DFT results

Compound; Symmetry; Functional; net magnetic moment μ [μB per atom]
LiAl(CO3)2; R-3; r2SCAN+rVV10; 0.00